First-principles data

Task: estimate the HSE06 result for Li5MgAl3TiF20 [Cmm2, #35].
Answer: calculated direct band gap 6.48 eV

Task: estimate the r²SCAN result for HfZr2O6 [P2_1/c, #14].
Answer: calculated direct band gap 4.25 eV

Q: What does HSE06 give for HfSnF8 [Cmmm, #65]?
A: The calculated direct band gap is 6.61 eV.

Q: What does r²SCAN give for K2Ba2SCl4 [P2_1/c, #14]?
A: The calculated direct band gap is 3.47 eV.

Task: estimate the r²SCAN result for Ba2HfReN5 [P2_1/m, #11].
Answer: calculated direct band gap 1.55 eV

Task: estimate the HSE06 result for HgAs2 [P4_12_12, #92].
Answer: calculated direct band gap 0.70 eV, calculated fundamental gap including spin–orbit effects 0.68 eV, density 7.08 g cm⁻³ and E_compound − E_competing phases 2 meV per atom

Q: What does r²SCAN0 give for cesium metaphosphate (CsPO3) [P2_1/c, #14]?
A: The calculated direct band gap is 8.32 eV, the density is 3.80 g cm⁻³ and the E_compound − E_competing phases is -89 meV per atom.

Q: What does r²SCAN give for Mg3ZrO5 [C2/m]?
A: The calculated direct band gap is 3.60 eV.